BaSi2-type barium digermanide, self-trapped hole polaron | r2SCAN (remark: no self-trapped carrier was found) | self-trapping energy 0.00 eV